Calculated properties

Crystal	Symmetry	Theory	Formation energy [eV per atom]
Hf2 Pt3 Ti1 Zn3	Cmcm	DFT-PBEsol	-0.78
RbKAs	R-3m	DFT-r2SCAN	-0.47
Ge1 P2 Pt2 S1	Pc	DFT-HSE06	-0.76
O8 Ti3 W1	P2/m	r2SCAN+U	-2.96